Calculated properties

Formula  Symmetry  Functional  Compression modulus [GPa]
HfZnGa  #187  GGA-PBEsol  129
Hg2NiTeO6  #148  r2SCAN+U  154
Pd13Se2  #2  r²SCAN  139
Cs2TlMoF6  #225  r2SCAN+U  39
RbNaCoO3  C2/c  r2SCAN+U  67
La4Mg3Al  #166  r²SCAN  37
BSe  #166  r2SCAN+rVV10  51
Sc4N3  #166  r²SCAN  144
Sr2CuSi3  #69  r²SCAN  67
Cd2Mn3O8  #12  r2SCAN+U  157
Nd5AsTe4  R-3m  r2SCAN+rVV10  67
calcite LuBO3  R-3c  r²SCAN  160
BaAgZn  #187  r²SCAN  34
Ni2SbTe  P-6m2  r2SCAN+rVV10  119
TaGeSi  P3212  r²SCAN  179
ordered Hg0.2Cd0.8O  #87  r2SCAN+rVV10  152